Simulation summary

[transition-state theory on r²SCAN+rVV10] amorphous HfO₂ surface with an OH density of 6.7 nm⁻², reaction [C4H9S]* + HfCpCl3 → Cl* + [C4H9S]Hf(C5H5)Cl2 (HfCpCl3 = trichloro(cyclopentadienyl)hafnium) at a full inhibitor layer of butanethiol (bound by BuSH + OH* → C4H9S* + H2O; 3.3 per nm²), at a gas pressure of 10 Pa, in a 1.19 nm² simulation cell (remark: not checked against measurements; from a constrained structure, not a true saddle; one patch of a glass that a learned potential made; the constraint may raise the top; the products lie above the transition state; with estimated vibrations): Arrhenius activation energy at 250 °C, relative to the adsorbed state = 1.14 eV, log10 of the prefactor of the reaction from the adsorbed state in s⁻¹ at 250 °C = 13.1, log k (base 10, k in s⁻¹) for the surface reaction from the adsorbed state at 250 °C = 2.1, log10 of the reaction probability per impingement at T = 250 °C = -4.0
[transition-state theory on rev-vdW-DF2//r²SCAN+rVV10] TiN(100) (clean surface), reaction Ru(tmm)(CO)3 → Ru(tmm)(CO)2* + CO* (Ru(tmm)(CO)3 = tricarbonyl(trimethylenemethane)ruthenium) at a full inhibitor layer of benzoic acid (bound by PhCOOH → C7H5O2* + ½ H2; 5.6 per nm²), at a gas pressure of 10 Pa, in a 1.78 nm² simulation cell (remark: not checked against measurements; a surface atom is drawn up, over an unknown barrier; from a constrained structure, not a true saddle; with estimated vibrations): Arrhenius activation energy at 250 °C, relative to the adsorbed state = 6.99 eV, log k (base 10, k in s⁻¹) for the surface reaction from the adsorbed state at 250 °C = -56.1, log10 of the reaction probability per impingement at T = 250 °C = -71.5
[transition-state theory on r²SCAN+rVV10] W native oxide, modeled as a-WO₃ with 4.1 OH/nm², reaction O-H* + Mo(cht)(CO)3 → O-Mo(CO)3(cht·H)* (Mo(cht)(CO)3 = tricarbonyl(cycloheptatriene)molybdenum), at a gas pressure of 10 Pa, in a 1.46 nm² simulation cell (remark: this method missed its lab check on sticking probabilities; a lower path may exist; one patch of a glass that a learned potential made): Arrhenius activation energy at 250 °C, relative to the adsorbed state = 0.88 eV, log10 of the prefactor of the reaction from the adsorbed state in s⁻¹ at 250 °C = 12.6, log k (base 10, k in s⁻¹) for the surface reaction from the adsorbed state at 250 °C = 4.1, decadic logarithm of the reverse reaction rate constant, k in s⁻¹, at 250 °C = 2.6, log₁₀ of the forward reaction rate per surface site (s⁻¹) at 250 °C, back reaction ignored = -1.9
[optB88-vdW//r²SCAN+rVV10] bare W(110) slab, reaction Hf(NMe2)4 → Hf(NMe2)3* + NMe2* (Hf(NMe2)4 = tetrakis(dimethylamido)hafnium) at a full inhibitor layer of phenol (bound by phenol → C6H5O* + ½ H2; 2.7 per nm²), 1.48 nm² surface unit cell (remark: not checked against measurements): ETS − E(separated reactants) = 0.38 eV, reaction barrier from the adsorbed state = 1.57 eV, ETS(inhibited) − ETS(uninhibited), each at its best site = 3.34 eV, reaction energy from the separated reactants to the adsorbed products = -0.47 eV
[transition-state theory on rev-vdW-DF2//r²SCAN+rVV10] amorphous MoO3 with 4.1 OH per nm² (a model of molybdenum's native oxide), carrying the product of O-H* + Ru(C6H6)(chd) → O-Ru(C6H6)(chd·H)*, reaction Ru(C6H6)(chd·H)* + H2 → Ru(chd·H)(H2)* + C6H6, at a gas pressure of 10 Pa, in a 1.46 nm² simulation cell (remark: not checked against measurements; a lower path may exist; from a constrained structure, not a true saddle; its electronic state is in doubt; one patch of a glass that a learned potential made; the precursor's own reaction is doubtful; with estimated vibrations): Arrhenius activation energy at 250 °C, relative to the adsorbed state = 1.54 eV, log k (base 10, k in s⁻¹) for the surface reaction from the adsorbed state at 250 °C = -3.4, log10 of the reaction probability per impingement at T = 250 °C = -16.7
[transition-state theory on optB88-vdW//r²SCAN+rVV10] bare Ru(0001), reaction [C6H17N2Si]* + Ru(C6H6)(chd) → [C6H17N2Si]Ru(C6H6)* + chd (Ru(C6H6)(chd) = (benzene)(1,3-cyclohexadiene)ruthenium) at a full inhibitor layer of bis(dimethylamino)dimethylsilane (bound by SiMe2(NMe2)2 → SiC6H17N2* + ½ H2; 1.9 per nm²), 1.57 nm² cell, gas at 10 Pa (remark: not checked against measurements; from a constrained structure, not a true saddle; the true top may be higher; with estimated vibrations): log10 of the net rate per site in s⁻¹ at 150 °C, ignoring competing reactions = -23.3
[transition-state theory on optB88-vdW//r²SCAN+rVV10] amorphous SiO₂ surface with an OH density of 4.1 nm⁻², reaction C6H6O3P* + H* → C6H6 + HO3P* at a full inhibitor layer of phenylphosphonic acid (bound by PhPO3H2 + OH* → PC6H6O3* + H2O; 3.4 per nm²), 1.45 nm² surface unit cell (remark: r2SCAN+rVV10 missed its lab check on layers' densities and losses; one patch of a glass that a learned potential made; other bonds change too; the loss may only thin the layer; the slab has a lower form; with estimated vibrations): log10 of the net rate per site in s⁻¹ at 150 °C, ignoring competing reactions = -22.3, log10 of the net rate per site in s⁻¹ at 250 °C, ignoring competing reactions = -15.6, log10 of the net rate per site in s⁻¹ at 350 °C, ignoring competing reactions = -11.0, log10 of the net rate per site in s⁻¹ at 450 °C, ignoring competing reactions = -7.7
[r²SCAN+rVV10] amorphous TiO₂ surface with 4.1 OH per nm², after Ru(cymene)(chd) adsorption via H transfer from O-H* to chd, giving O-Ru(cymene)(chd·H)*, reaction Ru(cymene)(chd·H)* + H2 → RuH(cymene)(chd·H)* + H* (with that H on an atom that held the fragment, and then RuC16H24 leaves to the gas), 1.46 nm² surface unit cell (remark: one patch of a glass that a learned potential made): dTS(H–O) of the bond formed in the reaction = 2.11 angstrom, dTS(Ru–H) of the bond formed in the reaction = 2.26 angstrom, transition-state distance of the cleaved H-H bond = 0.76 angstrom, lower bound on the imaginary frequency of the transition state = 245 cm-1
[r²SCAN+rVV10] bare Cu(111) slab, dicobalt hexacarbonyl tert-butylacetylene adsorbed, 1.48 nm² surface unit cell (remark: a lower, reacted state exists; the adsorbed molecule has a nearly broken bond): molecular adsorption energy, E(surface + molecule) − E(surface) − E(molecule) = -1.61 eV
[transition-state theory on optB88-vdW//r²SCAN+rVV10] bare Mo(110) slab, reaction C12H28NSi* → CH2* + C11H26NSi* at a full inhibitor layer of (dimethylamino)dimethyl(octyl)silane (bound by SiMe2(nOct)(NMe2) → SiC12H28N* + ½ H2; 2.6 per nm²), 1.54 nm² surface unit cell (remark: r2SCAN+rVV10 missed its lab check on layers' densities and losses; an unconfirmed saddle; the products may lie far above their lowest places; with estimated vibrations): decadic logarithm of the reverse reaction rate constant, k in s⁻¹, at 250 °C = 8.3
[transition-state theory on HSE06-D3(BJ)//r²SCAN+rVV10] hydroxylated h-La₂O₃(0001) with 10.0 OH nm⁻², reaction [C4H9S]* + Ru(tmm)(CO)3 → [C4H9S]Ru(tmm)(CO)2* + CO (Ru(tmm)(CO)3 = tricarbonyl(trimethylenemethane)ruthenium) at a full inhibitor layer of butanethiol (bound by BuSH + OH* → C4H9S* + H2O; 5.8 per nm²), less one molecule per cell,, at a gas pressure of 10 Pa, in a 1.20 nm² simulation cell (remark: not checked against measurements; a higher saddle may lie on the way; a spectator ligand has slipped on or left its metal; an unconfirmed saddle; other bonds change too; the slab has a lower form; the surface has many forms, and lower ones may exist; with estimated vibrations): log10 of the net rate per site in s⁻¹ at 150 °C, ignoring competing reactions = -34.7, log10 of the net rate per site in s⁻¹ at 250 °C, ignoring competing reactions = -28.3, log10 of the net rate per site in s⁻¹ at 350 °C, ignoring competing reactions = -24.0
[HSE06-D3(BJ)//r²SCAN+rVV10] hydroxylated rutile SnO₂ (110) slab with 4.7 terminal OH/nm² and 4.7 bridging OH/nm², bis(ethylcyclopentadienyl)ruthenium adsorbed on a full inhibitor layer of (dimethylamino)trimethylsilane (bound by SiMe3(NMe2) + H* → SiC3H9* + C2H7N; 2.3 per nm²), 1.29 nm² surface unit cell (remark: not checked against measurements; sensitive to the slab's thickness): molecular adsorption energy, E(surface + molecule) − E(surface) − E(molecule) = -0.57 eV
[transition-state theory on ωB97M-V//r²SCAN+rVV10] amorphous Al₂O₃ surface with an OH density of 7.2 nm⁻², reaction C5H7O2* + H2O → Hacac + OH* at a full inhibitor layer of acetylacetone (enol) (bound by Hacac + OH* → C5H7O2* + H2O; 3.6 per nm²), at a gas pressure of 10 Pa, in a 1.11 nm² simulation cell (remark: r2SCAN+rVV10 missed its lab check on layers' densities and losses; one patch of a glass that a learned potential made; the slab has a lower form; the top comes before the co-reactant splits): Arrhenius activation energy at 250 °C, relative to the adsorbed state = 1.28 eV, log k (base 10, k in s⁻¹) for the surface reaction from the adsorbed state at 250 °C = 1.1, decadic logarithm of the reverse reaction rate constant, k in s⁻¹, at 250 °C = 12.2, log10 of the reaction probability per impingement at T = 250 °C = -8.1
[rev-vdW-DF2//r²SCAN+rVV10] a-Si₃N₄ with 4.3 NH₂/nm² and 4.3 NH/nm², reaction N-H* + Cu(hfac)2 → N-Cu(hfac)* + Hhfac (Cu(hfac)2 = bis(hexafluoroacetylacetonato)copper), 2.33 nm² surface unit cell (remark: r2SCAN+rVV10 missed its lab check on barriers; an unconfirmed saddle; its edge-sharing tetrahedra may be unusually reactive; one patch of a glass that a learned potential made; the saddle may be that of another motion; the slab has a lower form): ETS − E(separated reactants) = -0.31 eV
[HSE06-D3(BJ)//r²SCAN+rVV10] amorphous Si₂N₂O functionalized with NH₂ at 1.7/nm², OH at 3.4/nm² and NH at 3.4/nm², (1-ethyl-1,4-cyclohexadiene)(ethylbenzene)ruthenium adsorbed, 1.18 nm² surface unit cell (remark: not checked against measurements; one patch of a glass that a learned potential made; the slab has a lower form): molecular adsorption energy, E(surface + molecule) − E(surface) − E(molecule) = -1.08 eV
[optB88-vdW//r²SCAN+rVV10] hydroxylated ZrO₂(-111) in the monoclinic phase, with 4.5 bridging OH/nm², reaction O-H* + MoCl5 → O-MoCl4* + HCl at a full inhibitor layer of ethanol (bound by EtOH + OH* → C2H5O* + H2O; 4.5 per nm²), less one molecule per cell,, 1.33 nm² surface unit cell (remark: not checked against measurements): ETS − E(separated reactants) = -1.64 eV, reaction barrier from the adsorbed state = 0.13 eV, ETS(inhibited) − ETS(uninhibited), each at its best site = 0.23 eV, reaction energy from the separated reactants to the adsorbed products = -2.25 eV, reaction energy to the fully separated products, referenced to the separated reactants = -1.82 eV